Computed values

Compound	Space group	System	Theory	Remark	Overall reaction energy per removed atom [eV]
bulk GaF3	R-3c	etch reaction GaF3(s) + CF3COOH(g) → GaF2(CF3COO)(g) + HF(g)	rev-vdW-DF2//r²SCAN+rVV10	only r2SCAN+rVV10 has a lab check's verdict	1.95
six-coordinate site of α-AlF3(01-12)	-	reaction Al* + 3 F* + SiBr4(g) → Al vacancy + AlF2Br(g) + SiFBr3(g) at a top Al atom (originally bonded to 6 F), 1.92 nm² slab cell	ωB97M-V//r²SCAN+rVV10	r2SCAN+rVV10 missed its lab check on which materials etch	5.20
ZrO2(-111) (monoclinic, fluorinated surface, 18.0 F/nm²)	-	reaction Zr* + 4 F* + 2 PMe3(g) → Zr vacancy + ZrF4(PMe3)2(g) at a top Zr atom (originally bonded to 6 F; already out on the surface, 6.4 Å from its lattice site), for a reconstructed variant of the surface, lateral cell area 1.33 nm²	HSE06-D3(BJ)//r²SCAN+rVV10	not checked against measurements; the surface has many rebuilt forms, and lower ones may exist; the surface is metastable, as it has a lower form	0.83
LaCl3 (10-10) surface	-	reaction La* + 3 Cl* + 2 HBr(g) → La vacancy + LaClBr2(g) + 2 HCl(g) at a top La atom (originally bonded to 8 Cl), 1.96 nm² slab cell	r²SCAN+rVV10	this method missed its lab check on which materials etch	4.81